DFT results

| Formula | Space group | Functional | Result |
|---|---|---|---|
| Cs14 Cu11 O13 | C2, #5 | r2SCANh | r2SCANh band gap 1.76 eV; Eg,dir − Eg (r2SCANh) 0.01 eV |
| Sr3CoO4 | C2/c | r2SCANh | r2SCANh band gap 2.92 eV; Eg,dir − Eg (r2SCANh) 0.10 eV |
| Cu1 Mo1 Se2 | Cm, #8 | r2SCANh | r2SCANh band gap 1.11 eV; Eg,dir − Eg (r2SCANh) 0.00 eV |
| B1 Mg2 Ni1 O5 | Pbam, #55 | r2SCANh | r2SCANh band gap 1.65 eV; Eg,dir − Eg (r2SCANh) 0.14 eV |
| Be2 Mn1 O3 | Cc, #9 | r2SCANh | r2SCANh band gap 4.26 eV; Eg,dir − Eg (r2SCANh) 0.20 eV |
| Li2CrI4 | C2/m | r2SCANh | r2SCANh band gap 1.76 eV; Eg,dir − Eg (r2SCANh) 0.14 eV |
| FeScO2(OH)2 | Cc | r2SCANh | r2SCANh band gap 3.49 eV |